First-principles data

tetragonal CoPt2Cu (#119) | EAM (force field) | lowest ω_opt(Γ) (< 0 if imaginary) 126.6 cm-1
orthorhombic In3BP2As2 (#25) | DFT-LDA | lowest ω_opt(Γ) (< 0 if imaginary) 48.07 cm-1
trigonal arsenic trioxide (As2O3) (#164) | PBE+D3(BJ)-ATM | lowest ω_opt(Γ) (< 0 if imaginary) -229.8 cm-1 | ε_∞ (isotropic average) 10.99 | long-wavelength refractive index n_∞ averaged over polarisation directions 3.315 [lab value: As2O3 (claudetite): refractive index 1.92 (biaxial crystal)]
rhombohedral In2Ga3P5 (#160) | PET-OMAD-S (machine-learned potential) | lowest ω_opt(Γ) (< 0 if imaginary) 41.98 cm-1
1T-hafnium diselenide | PBE+D3(BJ) | lowest ω_opt(Γ) (< 0 if imaginary) 97.27 cm-1
tetragonal Be12Pt (#139), uniaxial strain ∥ [001]: +2.25% | GGA-PBE | lowest ω_opt(Γ) (< 0 if imaginary) 88.25 cm-1
tetragonal GaAlP2 (#115), at the lattice parameters of GaAlAs2 | GGA-PBE | lowest ω_opt(Γ) (< 0 if imaginary) 132.3 cm-1
SiZrO4 (Cmmm) | SevenNet-l3i5 (machine-learned potential) | lowest ω_opt(Γ) (< 0 if imaginary) 157.7 cm-1
tetragonal Li6ZnO4 (#137), +1.5% (001) biaxial strain | PET-OMAD-S (machine-learned potential) | lowest ω_opt(Γ) (< 0 if imaginary) 130.9 cm-1
rhombohedral Co3Cu4 (#166) | PET-OMat-S (machine-learned potential) | lowest ω_opt(Γ) (< 0 if imaginary) 52.62 cm-1
rhombohedral GaAlN2 (#166), at the lattice parameters of ScAlN2 | GGA-PBEsol | lowest ω_opt(Γ) (< 0 if imaginary) 139.0 cm-1
chromium tribromide (CrBr3), nanosheet | DFT-LDA | lowest ω_opt(Γ) (< 0 if imaginary) 69.48 cm-1
hexagonal BaScBO3F2 (#190) | SevenNet-0 (machine-learned potential) | lowest ω_opt(Γ) (< 0 if imaginary) 59.73 cm-1
MnCd3O4 (Pm-3m) | PET-OMat-S (machine-learned potential) (remark: not the ground state) | lowest ω_opt(Γ) (< 0 if imaginary) 88.34 cm-1
SiGe7 (P-43m), -1% biaxial strain in the (110) plane | Tersoff (force field) | lowest ω_opt(Γ) (< 0 if imaginary) 156.4 cm-1
cubic strontium titanate (#221), uniaxial strain ∥ [001]: +1% | GGA-PBE | lowest ω_opt(Γ) (< 0 if imaginary) -173.2 cm-1